Crystal  Space group  Case  Theory  Remark  Result  experimental value
CaHfIrAl  F-43m  -  vdW-DF-C09  -  calculated bandgap 1.07 eV  -
monoclinic GeO2 (germania)  P21/c  -  DFT-LDA  doubtful: it includes the strain energy of another functional's geometry  E_f -1.87 eV per atom  GeO2 (hexagonal, P3121): formation enthalpy = -551 kJ/mol (298 K)
trigonal Nb2Ta2CN3  P3m1  -  PET-MAD-S 1.6 (machine-learned potential)  -  volume per atom 11.1 Å³/atom  -
trigonal AlPSnS  P3m1  -  PET-OMat-S+D3(BJ) (machine-learned potential)  -  volume per atom 23.3 Å³/atom  -
orthorhombic Ag2CdSiS4  Pmn21  (010)-plane biaxial strain: +0.8%  HSE  -  volume per atom 22.7 Å³/atom  -
tetragonal Au5Ag  P4/mmm  -  GGA-PBEsol  -  volume per atom 16.9 Å³/atom  -
Ga3PSb2  P3m1  on the lattice of Ga3PAs2  GAM  -  calculated bandgap 0.00 eV  -
rhombohedral Ba2SrW2O9  R-3m  [1-100], [0001] shear strain component = +3.38%  r²SCAN  -  E_strain 2.798 meV atom⁻¹; shear stress 1.950 GPa  -